Calculated properties

Q: What does r²SCAN+rVV10 give for the reaction CH3* + H* → CH4(g) (recombinative desorption) at the two atoms of the upper terrace's last dimer (Si-CH3 and Ge-H) on otherwise bare Si(001)-2×1 surface with rebonded SB-type steps (periodic surface cell, 4.73 nm²) (remark: a structure isn't fully relaxed; other bonds change too; the steps were kept buckled, though a level form with spins is lower in some methods)?
A: The zero-point correction to the reaction energy (to the separated products) is 0.01 eV.